Hf10VSnSb4 in C2, #5, Bi at the Sb position (Bi_{Sb}), 1-in-8 replacement by PBEsol → N(E) within ~0.4 eV of EF 0.805 states/eV per atom
Ti3Ru(010) surface in Immm, #71, 6.7 Å thick layer by r²SCAN → work function φ 4.48 eV
TiMo3(010) surface in Cmmm, #65, 4.5 Å thick layer by r2SCAN+SOC → work function φ 4.57 eV
LaZn3Si in I4mm, #107 by PBEsol → N(E) within ~0.4 eV of EF 0.298 states/eV per atom
YPdNiIn in F-43m, #216 by MACE-MPA-0 (machine-learned potential) → heat of formation -0.57 eV per atom
Sc2GeTe4 in P-1, (001) surface, 19.2 Å film by OFR2 → EA 4.58 eV
Ta4Rh3 in P6/mmm, #191, neutral O interstitial (O_{i}), 28-atom supercell by r2SCAN+D3(BJ)-ATM (remark: doubtful: the average over energy may be far from the value at the Fermi level itself, and can even change the other way) → N(E) within ~0.4 eV of EF 0.637 states/eV per atom
RbPS3(110) surface in Immm, #71, 21.4 Å thick layer by HSE06 → EA 2.85 eV
Sc5Pt4Ga(110) surface in P4/mmm, #123, 9.3 Å thick layer by HSE06 (remark: doubtful: it includes the strain energy of another functional's geometry) → surface energy per unit area 1.23 J/m2
LaCrO4 in P21/c, #14, Cl at the O position (Cl_{O}) (site 1 of 4), 1-in-16 replacement by vdW-DF2 → cell spin magnetic moment 4.999 μB, largest on-site spin moment 1.663 μB
PtPdGe2 in Pmn21, #31 by mBEEF (remark: doubtful: it includes the strain energy of another functional's geometry) → heat of formation -0.59 eV per atom
Nd2O2S in P-3m1, #164 by r2SCAN-L → largest on-site spin moment 2.776 μB
SrMgAgAl2 in Imm2, (010) surface, 9.0 Å film by AM05 (remark: doubtful) → N(E) within ~0.2 eV of EF 0.583 states/eV per atom
Sc2InN3(010) surface in Pmmn, #59, 9.1 Å thick layer by r²SCAN → surface energy per unit area 1.18 J/m2
CrNiF6 in R-3, #148 by SCAN+rVV10 → largest on-site spin moment 1.976 μB
LaSbO4 in I41/a, (001) surface, 8.7 Å film by HSE06 → mean nearest-neighbour (NN) spacing 1.978 Å, height difference between the highest and lowest nuclei in the film 7.712 Å, shortest interatomic contact 1.875 Å
Mg15Co in P-6m2, Zn substituting for Mg (site 5 of 5), 1 in 45 by r²SCAN (remark: doubtful: the cells may be in different spin or electronic states, so their differences needn't come from the stated change) → ΔE_sub -0.46 eV
SrO3 in Aea2, #41 by MS1 → mh* (harmonic average over directions) 2.337 m₀
Hf2S in P63/mmc, #194, Mn at the Hf position (Mn_{Hf}), 1-in-16 replacement by PBEsol → N(E) within ~0.4 eV of EF 0.462 states/eV per atom, spin polarisation near the Fermi level 7.90 %, cell spin magnetic moment 4.355 μB, largest on-site spin moment 3.605 μB
δ′-Ti2N in I41/amd, Bi substituting for Ti, 1 in 20 by rev-vdW-DF2 → N(E) within ~0.4 eV of EF 0.610 states/eV per atom
orthorhombic CaGeO3 perovskite(100) surface, 10.6 Å thick layer by vdW-DF3-opt2 → ionization potential 6.55 eV
TaMoS2Se2, I at the S position (I_{S}) (next to 2 Mo and 1 Ta) in a sheet, 1-in-12 replacement by PBEsol → ΔE_sub 0.27 eV
Ca2MgO3(001) surface in Immm, #71, 14.6 Å thick layer by r2SCAN+D4 → surface energy per unit area 1.70 J/m2
A15 Mo3Si in Pm-3n, W substituting for Mo, 1 in 24 by r²SCAN → cell length a 4.886 Å, average distance from the impurity site to the 14 nearest atoms 2.838 Å, ΔV/V (per-atom volumes) 0.077 %
La3PtCu in C2/m, (010) surface, 8.1 Å film by SG4 → work function φ 2.81 eV
YZr3Al8 in R3m, #160, neutral Zr-site vacancy (V_{Zr}) (next to 12 Al, 3 Y and 1 Zr), 36-atom supercell by r²SCAN → mean radial displacement of the defect's first coordination shell (positive outward) 0.020 Å, maximum change in position of a host atom 0.231 Å
ScSeS in C2/m by HSE06 → heat of formation -1.69 eV per atom
Ti3MoC3(001) surface in Cmcm, #63, 6.4 Å thick layer by LDA → N(E) within ~0.2 eV of EF 0.405 states/eV per atom
Ba2Sr6Ca in C2/m, #12 by PBEsol → average volume per atom 52.2 Å^3/atom
Ba3Nb2CrO9 in P-3m1, #164 by PBEsol → heat of formation -2.87 eV per atom
Y2CrMoCSi2 in Cm, #8 by PET-OMat-S (machine-learned potential) → K0 136 GPa
Ca2MgPt2, slab model of the (100) surface, approx. thickness 9 Å, Ba instead of the outermost Ca by HISS → computed band gap Eg 0.00 eV